Task: estimate the GAM result for Fe1 Ni6 (R3̄, no. 148).
Answer: magnetic moment 1.0 μB/atom

Q: What does HISS give for the As1 Fe1 Mn1(101̄0) surface (P6̄2m, no. 189) (21.4 Å film)?
A: The magnetic moment is 2.1 μB/atom.

Task: estimate the GGA-PBEsol result for the Cr1 Ga1 Mn2(110) surface (P4/mmm, no. 123) (6.0 Å film) (remark: doubtful).
Answer: magnetic moment 0.6 μB/atom

Q: What does r²SCAN+rVV10 give for the Mn2 Zn5(001) surface (C2/c, no. 15) (10.2 Å film) (remark: not the ground state)?
A: The magnetic moment is 1.1 μB/atom.

Q: What does vdW-DF give for the Fe3 Mn1 Pd1 Pt1(110) surface (Pmm2, no. 25) (8.5 Å film)?
A: The magnetic moment is 2.2 μB/atom.

Task: estimate the GGA-PBEsol result for Ag1 Co3 Cu2 (P3m1, no. 156).
Answer: magnetic moment 0.8 μB/atom

Task: estimate the N12-SX result for As1 Fe4 La2 N2 P1 (Amm2, no. 38).
Answer: magnetic moment 1.3 μB/atom

Q: What does r²SCAN give for the Fe4 Ge2 Yb1(001) surface (P4₂/mnm, no. 136) (9.4 Å film) (remark: 4f moments left out)?
A: The magnetic moment is 1.4 μB/atom.

Q: What does HSE06 give for a (110) film of Al1 Fe1 Hf1 Rh1 (about 9 Å thick, with Tl for the outermost Al)?
A: The magnetic moment is 0.3 μB/atom.

Task: estimate the HSE06 result for the cobalt monogermanide(100) surface (Pnma, no. 62) (13.4 Å film) (remark: doubtful: the cells may be in different spin or electronic states, so their differences needn't come from the stated change).
Answer: magnetic moment 0.6 μB/atom

Q: What does r²SCAN give for the As1 C2 Cr4 Ge1(112̄0) surface (P6̄m2, no. 187) (4.4 Å film)?
A: The magnetic moment is 0.7 μB/atom.

Task: estimate the r²SCAN result for the Fe1 Ta1 Zr2(110) surface (P4mm, no. 99) (8.8 Å film).
Answer: magnetic moment 0.2 μB/atom

Q: What does revTPSS give for Rb2NaMnH6 (P-3m1)?
A: The magnetic moment is 0.2 μB/atom.

Task: estimate the GGA-PBEsol result for the Ge1 Mn4 S8(001) surface (F4̄3m, no. 216) (9.3 Å film).
Answer: magnetic moment 0.3 μB/atom

Q: What does r²SCAN give for the (100) surface of MnFe2Pt (I4/mmm) (5.4 Å film) (remark: not the ground state)?
A: The magnetic moment is 2.7 μB/atom.

Task: estimate the GGA-PBEsol result for the (11-20) surface of CsCrTe2 (R-3m) (6.2 Å film).
Answer: magnetic moment 0.8 μB/atom

Task: estimate the GGA-PBEsol result for the Mn1 O8 Sb2 V1(010) surface (Cmmm, no. 65) (9.8 Å film).
Answer: magnetic moment 0.5 μB/atom

Q: What does HISS give for a sheet of Br6 Li2 Re1 (P3̄1m, no. 162) (1 layer) (remark: not the ground state)?
A: The magnetic moment is 0.3 μB/atom.

Task: estimate the HSE06 result for Pu1 Zn2 (Fd3̄m, no. 227).
Answer: magnetic moment 1.9 μB/atom

Q: What does r²SCAN+rVV10 give for Al3 Co4 Ta1 (I4/mmm, no. 139)?
A: The magnetic moment is 0.3 μB/atom.

Q: What does r²SCAN+rVV10 give for Co1 Cr2 Se4 (C2/m, no. 12)?
A: The magnetic moment is 1.0 μB/atom.

Q: What does HSE06 give for SmCuSi (P63/mmc)?
A: The magnetic moment is 1.7 μB/atom.

Q: What does BEEF-vdW give for Ba1 Cu1 Ir1 Rh1 (R3m, no. 160)?
A: The magnetic moment is 0.2 μB/atom.

Q: What does HSE06 give for the Fe5 Ni7(100) surface (C2/m, no. 12) (5.3 Å film) (remark: doubtful: the cells may be in different spin or electronic states, so their differences needn't come from the stated change)?
A: The magnetic moment is 1.8 μB/atom.